GGA-PBE predicts that K2NaNb3O9 [P3m1] has a ΔEf of -2.50 eV/atom. GGA-PBEsol predicts that cubic cesium lead bromide (under +1.8% shear between [001] and [110]) has a strain-induced change in total energy of 0.164 meV/atom and a shear stress component of 0.071 GPa.